crystal; case; theory; remark; result
perovskite SrTiO3/SrHfO3 (110) superlattice; 2 and 2 cation planes in turn, stress-free, space group Pc, pseudocubic axes a ≤ b; DFT (LDA); the same calculation in PBEsol on the r2SCAN+rVV10 structure missed its lab check; "a-axis high-frequency permittivity ε_∞ 5.19; ion-clamped dielectric constant along b 5.19; ε_∞ along c 4.96"
elementary step SiHF2* → SiF2* + H* at the Si/Ti-terminated (0001) surface of Ti5Si3; -; harmonic transition-state theory on optB88-vdW//rev-vdW-DF2; "the same calculation in rev-vdW-DF2 missed its lab check on barriers; the program warned about an electronic state"; "log10 k_fwd (s⁻¹) at 200 °C 9.7; log10 k_fwd (s⁻¹) at 300 °C 10.3; log10 k_fwd (s⁻¹) at 400 °C 10.7; base-10 logarithm of the per-site reverse rate constant in s⁻¹ at 300 °C and unit coverages 3.4"